Computed values

Calculations on the first transition state in the aqueous cleavage of the Al-O bond of Al(OH)2(H2O)-OSi(OH)3 (a cluster model of a silicate of Al) by H2PO4⁻ (3 further explicit waters, etchant at 1 mol/L, a path on which the metal first binds the new group; at this point: Al-O forms and H transfer) with B3LYP-D4/C-PCM yield a Al-O distance (bond to the leaving group) of 1.737 Å, a magnitude of the imaginary frequency of 79 cm-1, a Al-O distance (forming bond) of 2.739 Å and an angle between the forming bond and the bond to the leaving group of 81 degrees.
Calculations on gaseous Al(OiPr)3 with PBE0-D3(BJ) yield a Al-O distance (centre to ligand) of 1.684 Å, an intrinsic atomic orbital charge on the central Al of 1.41 e and a Bader charge on the central Al of 2.52 e.
With ωB97X-D3(BJ), we obtain for the product complex of the gas-phase ligand exchange Ir(acac)(CO)2 + AlCl3 → IrCl(CO)2 + Al(acac)Cl2 (singlet; acac: acetylacetonate) a Al-O distance (bond that the reaction forms) of 1.82 Å and a Al-O Mayer bond order (bond that the reaction forms) of 1.52.
Calculations on the gas-phase reaction Al(CH3CH(CH3)O)(CH3)2 + Si(OCH3)(OSiH3)3 → Al(OSi(OSiH3)3)(CH3CH(CH3)O)(CH3) + C2H6 (second reactant: a molecular model of a methoxy group; surface modeled: silica) with ωB97X-D3(BJ) (remark: the new group bends back onto the metal, which a surface may not allow) yield a Al-O distance (new bond in the first product) of 1.72 Å, a Al-O Mayer bond order (new bond in the first product) of 1.05 and a Hirshfeld charge on the Al in the first product of 0.58 e.